Calculated properties

## Cu2Ga2Se3S in I4/mmm
DFT (PBEsol) results
remark: doubtful: the cell and its end members may not have kept one structure
enthalpy of mixing ΔH_mix from the P4/mmm end members CuGaSe2 and CuGaS2: 3.073 meV atom⁻¹